Simulation summary

According to DFT (r2SCAN), Fe$_5$AlSi$_4$(110) (space group #123) (7.8 Å film) has an electron work function of 4.89 eV.